Calculated properties

Compound  Space group  System  Method  Remark  Result
single Ni adatom on the Al/Ni-terminated surface of the CsCl-type NiAl(211) slab  -  ideal truncation of the bulk crystal  r2SCAN  this method missed its lab check on pure metals' adatoms; its lowest form is Ni on Al's site plus Al adatom; uses lower magnetic states in which it wasn't relaxed  migration barrier counted from the lowest metastable state on its path (across [01-1]) 0.48 eV
Os2Al3  I4/mmm  Os self-interstitial (Os_i)  RPBE  the same calculation in r2SCAN missed its lab check on diffusion in compounds; its lowest form is Os on Al's site plus Al interstitial; a lower path may exist; uses lower magnetic states in which it wasn't relaxed  migration barrier counted from the lowest metastable state on its path (along c) 0.63 eV; saddle-point energy relative to the unreconstructed defect (along c) 0.70 eV
Ru2Si  Pnma  ruthenium-on-silicon-site plus silicon monovacancy pair  r2SCAN  this method missed its lab check on diffusion in compounds; its lowest form is Ru vacancy plus 2 × Ru on Si's site; a lower path may exist  migration barrier counted from the lowest metastable state on its path (along b) 3.19 eV; saddle-point energy relative to the unreconstructed defect (along b) 3.08 eV; migration barrier (along c) 3.78 eV; activation energy of diffusion, formation plus migration (along c, stoichiometric crystal at 300 °C) 6.92 eV; migration barrier counted from the lowest metastable state on its path (along c) 3.49 eV; saddle-point energy relative to the unreconstructed defect (along c) 3.17 eV
Hf vacancy on Si-terminated C49 HfSi2(021)  -  ideal truncation of the bulk crystal  RPBE  the same calculation in r2SCAN missed its lab check on pure metals' adatoms; its lowest form is Si vacancy plus Hf vacancy plus Si adatom; a lower path may exist; a lower form of the defect may exist; another, rearranged cut of this plane is lower; this ideal face wouldn't be stable in equilibrium  migration barrier counted from the lowest metastable state on its path (across [100]) 3.11 eV; saddle-point energy relative to the unreconstructed defect (across [100]) 2.96 eV
ScSi  Cmcm  scandium-on-silicon-site plus silicon monovacancy pair  r2SCAN  this method missed its lab check on diffusion in compounds; uses lower magnetic states in which it wasn't relaxed  migration barrier counted from the lowest metastable state on its path (along c) 0.85 eV
the Ti vacancy on Si-terminated C49 TiSi2(021)  -  ideal cut  PBEsol  the same calculation in r2SCAN missed its lab check on pure metals' adatoms; its lowest form is Si vacancy plus Ti vacancy plus Si adatom; a lower path may exist; another, rearranged cut of this plane is lower; this ideal face wouldn't be stable in equilibrium  migration barrier counted from the lowest metastable state on its path (across [100]) 2.59 eV; saddle-point energy relative to the unreconstructed defect (across [100]) 2.48 eV
single Ru adatom on the Al/Ru-terminated surface of the Os2Al3-type Ru2Al3(110) slab  -  ideal truncation of the bulk crystal  RPBE  the same calculation in r2SCAN missed its lab check on pure metals' adatoms; its lowest form is Ru on Al's site plus Al adatom; uses lower magnetic states in which it wasn't relaxed; this ideal face wouldn't be stable in equilibrium  migration barrier counted from the lowest metastable state on its path (across [-110]) 0.74 eV